Simulation summary

Formula  System  Method  Remark  Result
wurtzite-type Al0.67Sc0.33N with yttrium substituted on 8.33% of the cation sites  (0001) film, εxx = εyy = +1%, single SQS cell (Al28Sc16Y4N48)  r2SCAN meta-GGA  not checked against measurements  ε⊥^S (static, E ⊥ c) 10.26; low-frequency dielectric constant for E ∥ c, clamped cell 14.80
reaction Ru(acac)3* + H* → Ru(acac)2* + Hacac* on Ru(0001) precovered with 7.5 H per nm²  1.59 nm² cell, Hacac: acetylacetone (enol), acac: acetylacetonate  harmonic transition-state theory on rev-vdW-DF2  this method missed its lab check on clean surfaces' barriers; the barrier may be too low, as DFT didn't follow the whole path; DFT didn't follow the whole path; may be too fast, as any rise to the separated fragments isn't counted  log10 of the site-normalized forward rate constant in s⁻¹ at unit coverages, 200 °C 0.4; log10 of the site-normalized forward rate constant in s⁻¹ at unit coverages, 300 °C 2.6; log10 of the site-normalized forward rate constant in s⁻¹ at unit coverages, 400 °C 4.2
orthorhombic Pca2_1 ZrO2 with Ga and Sc on 6.25% and 6.25% of the cation sites and compensating V_O on 3.12% of the O sites  mechanically free, single Zr28Ga2Sc2O62 SQS, monodomain, long axis as 1, polarization as 3, sign of P taken from the fluorite reference  r2SCAN+rVV10  the polar phase is strongly distorted  clamped-ion elastic modulus C33 423 GPa
gas-phase dissociation SiMe3(NEt2)⁺ → SiMe3⁺ + NEt2  -  ωB97M-V//ωB97X-D3(BJ)  not checked against measurements  ΔE_diss(0 K) 2.77 eV
gaseous Zr(OEt)  name: ethoxozirconium  r2SCAN-D4//ωB97X-D3(BJ)  not checked against measurements  vertical ionization energy 5.71 eV; first adiabatic ionization energy 5.67 eV; vertical electron affinity (VEA) 0.40 eV; EA_adiab 0.51 eV; vertical detachment energy (VDE) of the anion 0.60 eV
methylated amorphous SiO2 with 2.8 × 10¹⁴ Si-CH3/cm² and 1.4 × 10¹⁴ OH/cm² (SiOCH model)  tris(dimethylamino)(methyl)silane adsorbed, simulation cell cross-section 1.45 nm²  r2SCAN+rVV10  one patch of a glass that a learned potential made; the slab may have a lower form  d_min(N_molecule–H_surface) 1.67 Å; net Bader charge of the adsorbed molecule 0.08 e
amorphous In-Ga-Zn oxide (In:Ga:Zn = 1:3:2)  O atom (neighbours Ga at 1.82 Å (which has 4 O), Ga at 1.86 Å (5 O), In at 2.25 Å (6 O)), defect-free, quenched sample 1, 1 eV broadening, energy scale calibrated to ZnO's measured peak  r2SCAN with a full core hole  such values missed their lab check; a learned potential made the glass  oxygen K-edge XAS onset (0.25 Mb cross-section threshold) 532.46 eV; absorption-weighted mean photon energy ⟨E⟩ at the O K edge from 528 to 548 eV 538.49 eV; energy of the 1st of 5 peaks in the oxygen K-edge X-ray absorption spectrum 534.1 eV; energy of the 2nd of 5 peaks in the O K-edge XANES 535.7 eV; O K-edge absorption peak energy (3rd of 5 peaks) 538.0 eV; O K-edge XANES peak energy (peak 4 of 5) 540.7 eV
hydrolytic Si–N scission by H3O⁺(aq) in SiH(NH2)2-NHSiH3 (H-rich nitride/polysilazane cluster model)  3 additional explicit H₂O, etchant at 1 mol L⁻¹, associative reaction path  ωB97M-V/SMD//B3LYP-D4  this method missed its lab check; the change with temperature is unreliable; probably overstates the barrier, as another protonated group would leave first; another path, with a much lower barrier, may be taken instead; ωB97M-V's Si-N barriers are far below those from measured etch rates  ΔG‡(80 °C, largest rise from reactants or any earlier minimum) 61.2 kJ mol⁻¹; log10 of the reaction rate per bond in 1/s from the Eyring equation at 80 °C with 1 M etchant 3.8; ΔG‡(160 °C, largest rise from reactants or any earlier minimum) 64.6 kJ mol⁻¹; log10 of the reaction rate per bond in 1/s from the Eyring equation at 160 °C with 1 M etchant 5.2